wurtzite Al₀.₆₇Sc₀.₃₃N(0001) film sandwiched between two Pt(111) electrodes under short-circuit boundary conditions, 8 cation planes thick, ordered alloy with zigzag chains of the rarer cation, fcc Pt strained to fit the film, single domain, with 1/3 O added for each outermost cation at its top interface / LDA on r²SCAN+rVV10 geometries (remark: not checked against measurements; an interface reacted; such voltages were far off in lab checks, mostly with the wrong sign) / built-in voltage (top electron barrier minus bottom, at zero displacement field) -0.64 V
Al(001)/P4mm-PbZr₀.₅Ti₀.₅O₃(001)/Al(001) junction in short circuit, 16 cation planes thick, ending in (Zr,Ti)O2 below and PbO above, ordered alloy, fcc Al strained to fit the film, abrupt single-domain model / PBEsol on r²SCAN+rVV10 geometries (remark: not checked against measurements; an electrode reconstructed; carriers spilled into the film in r2SCAN+rVV10, so barriers and fields reflect a pinned band edge, not the interface; such voltages were far off in lab checks, mostly with the wrong sign) / built-in voltage (top electron barrier minus bottom, at zero displacement field) 0.70 V
MFM capacitor at V = 0 (film: Pca21 Hf₀.₅Zr₀.₅O₂ (001), both electrodes: W (110)), 8-cation-layer film, cation-ordered, strained bcc W electrodes matching the film, abrupt single domain, cubic fluorite taken as zero polarization, Ta in place of W in the top electrode's first plane / r²SCAN+rVV10 (remark: not checked against measurements; such voltages were far off in lab checks, mostly with the wrong sign) / built-in voltage (top electron barrier minus bottom, at zero displacement field) -0.36 V
shorted FeCAP made of (001)-oriented Pca21 Hf₀.₅Zr₀.₅O₂ and (111)-oriented, titanium-terminated TiN electrodes, 8 cation planes thick, ordered alloy, rock-salt TiN strained to fit the film, abrupt single-domain model, polarization counted from cubic fluorite, with 1 O added for each outermost cation at its top interface / PBEsol on r²SCAN+rVV10 geometries (remark: not checked against measurements; a band edge is near the Fermi level in r2SCAN+rVV10, so carriers may spill into the film; electrons in the film probably pin an interface's barrier; such voltages were far off in lab checks, mostly with the wrong sign) / built-in voltage (top electron barrier minus bottom, at zero displacement field) 0.35 V